Computed values

formula	symmetry	system	method	result
ZrNi3Zn2	P-3m1	-	MACE-MPA-0 (machine-learned potential)	bulk modulus K 135 GPa
MgSc2Ni	P4/mmm	(110) surface, 4.5 Å film	PBEsol	near-Fermi-level density of states (DOS, window half-width ≈ 0.2 eV) 1.021 states/eV per atom